DFT results

ScZn3AlO6 (R3m), neutral O vacancy (site 6 of 6), 33-atom cell
functional: GW (G₀W₀@r2SCAN)
theoretical widest gap near the Fermi level: 2.635 eV
theoretical gap between filled and empty levels: 2.635 eV